{"formula": "first saddle point along the Zr–O bond-breaking path for ZrF3-OZr(OH)3 (ZrO2 cluster model) + HF + H3O⁺ in water", "case": "3 further explicit waters, etchant at 1 mol/L, its parts already together, a path on which the metal first binds the new group; at this point: Zr-F forms and H transfer", "xc": "B3LYP-D4/C-PCM", "Zr-O distance (bond to the leaving group) [Å]": 2.130, "magnitude of the imaginary frequency [cm-1]": 83, "Zr-F distance (forming bond) [Å]": 2.932, "angle between the forming bond and the bond to the leaving group [degrees]": 69}
{"formula": "TS3 structure on the Zr–O cleavage pathway of ZrF3-OZr(OH)3 (a molecular model of ZrO2) reacting with HF in water", "case": "3 further explicit waters, etchant at 1 mol/L, a path on which the metal first binds the new group; at this point: Zr-O breaks", "xc": "B3LYP-D4/C-PCM", "Zr-O distance (bond to the leaving group) [Å]": 3.216, "magnitude of the imaginary frequency [cm-1]": 102}